With ωB97X-D3(BJ), we obtain for gaseous Co(SiH3)(CO)2 (name: dicarbonyl(silyl)cobalt) (remark: a ground state's spin is unsure) a Hirshfeld spin population per carbonyl ligand (minimum value) of -0.02 and a maximum net Hirshfeld spin population (α − β) on one metal-bound CO of 0.01.